Computed values

formula; symmetry; case; theory; remark; result; measured
Zr3Hf3CN3; Cm, monoclinic; substitutional tantalum on the hafnium site (next to 3 N), 1 out of 9; DFT (r2SCAN); -; "length of lattice vector a 5.617 angstrom; cell length b 3.243 angstrom; cell parameter along the c axis 15.80 angstrom; average distance from the dopant site to its 3 nearest neighbors 2.246 angstrom; ΔV_atom/V_atom -0.935 %"; -
NiPtTi2Ge2; P-4m2, tetragonal; substitutional silicon on the germanium site, 1 out of 8; DFT (r2SCAN); -; "length of lattice vector a 4.065 angstrom; cell parameter along the c axis 5.849 angstrom; average distance from the dopant site to its 10 nearest neighbors 2.718 angstrom; ΔV_atom/V_atom -0.520 %"; -
Ga8PAs5Sb2; Pmm2, orthorhombic; substitutional germanium on the arsenic site (site 2 of 3), 1 out of 10; DFT (r2SCAN); -; "length of lattice vector a 4.055 angstrom; cell length b 8.137 angstrom; cell parameter along the c axis 11.59 angstrom; average distance from the dopant site to its 4 nearest neighbors 2.425 angstrom; ΔV_atom/V_atom -0.072 %"; -
Zn3Se2Te; I-4m2, tetragonal; substitutional chlorine on the selenium site, 1 out of 10; DFT (r2SCAN); -; "length of lattice vector a 4.151 angstrom; cell parameter along the c axis 17.41 angstrom; average distance from the dopant site to its 4 nearest neighbors 2.639 angstrom; ΔV_atom/V_atom 1.605 %"; -
VTiW2O8; Imm2, orthorhombic; -; DFT (PBEsol); -; "length of lattice vector a 6.716 angstrom; cell length b 6.722 angstrom; cell parameter along the c axis 5.609 angstrom; D_calc 7.796 g/cc; mean NN distance 1.937 angstrom; shortest interatomic distance 1.884 angstrom"; -
Hf2Si; I4/mcm, tetragonal; substitutional cadmium on the silicon site, Cd doping level: 25%; DFT (r2SCAN); -; "length of lattice vector a 6.623 angstrom; cell parameter along the c axis 5.293 angstrom; average distance from the dopant site to its 10 nearest neighbors 2.859 angstrom; ΔV_atom/V_atom 4.408 %"; -
HfTiSSe3; -; sheet; DFT (r2SCAN); -; "length of lattice vector a 3.642 angstrom; cell length b 6.303 angstrom; thickness excluding van der Waals radii 3.151 angstrom"; -
ScNaAs2O7; C2, monoclinic; substitutional tin on the arsenic site, Sn doping level: 25%; hybrid DFT (HSE06); -; "length of lattice vector a 6.851 angstrom; cell length b 9.003 angstrom; cell parameter along the c axis 4.974 angstrom; average distance from the dopant site to its 4 nearest neighbors 1.963 angstrom; ΔV_atom/V_atom 3.921 %"; -
RbBr4; P1, triclinic; -; DFT (r2SCAN); -; "length of lattice vector a 5.735 angstrom; cell length b 7.416 angstrom; cell parameter along the c axis 9.292 angstrom"; -
MoBaF6; R-3m, rhombohedral; -; DFT (r2SCAN); -; "length of lattice vector a 7.516 angstrom; cell parameter along the c axis 7.329 angstrom; D_calc 4.825 g/cc; mean NN distance 2.060 angstrom; shortest interatomic distance 1.957 angstrom"; -
TaAgS3; Cmcm, orthorhombic; substitutional gold on the silver site, 1 out of 6; DFT (r2SCAN); -; "length of lattice vector a 3.387 angstrom; cell length b 14.20 angstrom; cell parameter along the c axis 7.754 angstrom; average distance from the dopant site to its 2 nearest neighbors 2.357 angstrom; ΔV_atom/V_atom 0.067 %"; -
NiRu2B2; P4/mbm, tetragonal; substitutional cobalt on the ruthenium site, 1 out of 16; DFT (r2SCAN); -; "length of lattice vector a 5.354 angstrom; cell parameter along the c axis 3.333 angstrom; average distance from the dopant site to its 15 nearest neighbors 2.503 angstrom; ΔV_atom/V_atom -0.782 %"; -
GaAg2GeTe4; I-4, tetragonal; -; DFT (r2SCAN); -; "length of lattice vector a 6.404 angstrom; cell parameter along the c axis 12.43 angstrom"; -
zinc-blende ZnS; F-43m, cubic; -; DFT (r2SCAN); -; length of lattice vector a 5.387 angstrom; a = 5.43 Å (zinc blende)
Te2Se; R3m; -; r2SCAN+D3(BJ); -; "length of lattice vector a 4.065 angstrom; cell parameter along the c axis 19.41 angstrom; D_calc 5.993 g/cc; mean NN distance 2.895 angstrom; average spacing between adjacent layers 6.470 angstrom"; -
La2Te3; Fddd; -; hybrid DFT (HSE06); -; "length of lattice vector a 9.317 angstrom; cell length b 12.96 angstrom; cell parameter along the c axis 27.59 angstrom; D_calc 5.272 g/cc; mean NN distance 3.216 angstrom; mean separation ⟨d⟩ between tellurium and its 4 closest neighbors 3.227 angstrom"; La2Te3 (Th3P4-defect structure, I-43d): density = 6.6 g/cm³
CoMo3; Pm-3n, cubic; substitutional palladium on the cobalt site, 1 out of 8; DFT (PBEsol); -; "length of lattice vector a 4.846 angstrom; average distance from the dopant site to its 12 nearest neighbors 2.758 angstrom; ΔV_atom/V_atom 0.950 %"; -
Rh2NiAl; P4/mmm; Fe substituting for Al, 1 in 8; DFT (PBEsol); -; "length of lattice vector a 4.048 angstrom; cell parameter along the c axis 3.065 angstrom; average distance from the dopant site to its 8 nearest neighbors 2.546 angstrom; ΔV_atom/V_atom -0.046 %"; -
ZrPt7Ge2; I4/mmm; -; DFT (r2SCAN); -; "length of lattice vector a 4.028 angstrom; cell parameter along the c axis 20.28 angstrom; D_calc 16.17 g/cc; mean NN distance 2.592 angstrom; shortest interatomic distance 2.529 angstrom"; -
CoK2F2Br2; C2/m, monoclinic; substitutional chlorine on the bromine site, Cl doping level: 12.5%; DFT (r2SCAN); -; "length of lattice vector a 12.56 angstrom; cell length b 3.972 angstrom; cell parameter along the c axis 7.327 angstrom; average distance from the dopant site to its 2 nearest neighbors 2.567 angstrom; ΔV_atom/V_atom -1.046 %"; -
SnZr3Te8; P6_3mc, hexagonal; -; DFT (r2SCAN); -; "length of lattice vector a 8.238 angstrom; cell parameter along the c axis 13.67 angstrom"; -
rutile VO2; P4_2/mnm, tetragonal; substitutional ruthenium on the vanadium site, Ru doping level: 25%; DFT (r2SCAN); doubtful; "length of lattice vector a 4.581 angstrom; cell parameter along the c axis 2.831 angstrom; average distance from the dopant site to its 6 nearest neighbors 1.977 angstrom; ΔV_atom/V_atom 1.840 %"; -
Pd2RbF5; Imma, orthorhombic; -; DFT (r2SCAN); -; "length of lattice vector a 6.038 angstrom; cell length b 7.849 angstrom; cell parameter along the c axis 11.25 angstrom"; -
MnPt5P; P4/mmm; Au substituting for Pt (11-fold site), 1 in 20; DFT (r2SCAN); -; "length of lattice vector a 3.920 angstrom; cell parameter along the c axis 6.945 angstrom; average distance from the dopant site to its 2 nearest neighbors 2.579 angstrom; ΔV_atom/V_atom 0.717 %"; -
Ti4Mo2Si5; C2/c; Ge substituting for Si (next to 4 Mo, 3 Si and 3 Ti), 1 in 20; DFT (r2SCAN); -; "length of lattice vector a 9.221 angstrom; cell length b 16.48 angstrom; cell parameter along the c axis 5.023 angstrom; average distance from the dopant site to its 10 nearest neighbors 2.676 angstrom; ΔV_atom/V_atom 0.349 %"; -
demicheleite-(Cl) (BiSCl); Pnma; Mg substituting for Bi, 25% Mg; r2SCAN+D3(BJ); -; "length of lattice vector a 8.384 angstrom; cell length b 3.940 angstrom; cell parameter along the c axis 9.155 angstrom; average distance from the dopant site to its 5 nearest neighbors 2.566 angstrom; ΔV_atom/V_atom -2.748 %"; -
NaFrH2; P4/nmm, tetragonal; -; DFT (r2SCAN); -; "length of lattice vector a 4.554 angstrom; cell parameter along the c axis 9.045 angstrom"; -
SnAu2Mg; Fm-3m, cubic; -; DFT (r2SCAN); -; "length of lattice vector a 6.768 angstrom; D_calc 11.51 g/cc; mean NN distance 2.931 angstrom; shortest interatomic distance 2.931 angstrom"; -
Pd3PtMg2; Cmmm, orthorhombic; -; DFT (r2SCAN); -; "length of lattice vector a 4.015 angstrom; cell length b 12.21 angstrom; cell parameter along the c axis 3.775 angstrom"; -
Cu2ZnSiS2Se2; C2; -; DFT (PBEsol); -; "length of lattice vector a 11.90 angstrom; cell length b 5.336 angstrom; cell parameter along the c axis 5.349 angstrom; ∠(a, c) of the conventional cell 116.1 °"; -
CuPd2Mg5; Pbam, orthorhombic; -; DFT (r2SCAN); -; "length of lattice vector a 5.605 angstrom; cell length b 10.90 angstrom; cell parameter along the c axis 4.422 angstrom"; -
Al3Ga2N5; C2/m, monoclinic; substitutional oxygen on the nitrogen site (site 2 of 3), 1 out of 20; DFT (r2SCAN); -; "length of lattice vector a 9.250 angstrom; cell length b 4.129 angstrom; cell parameter along the c axis 6.530 angstrom; average distance from the dopant site to its 6 nearest neighbors 2.140 angstrom; ΔV_atom/V_atom 1.451 %"; -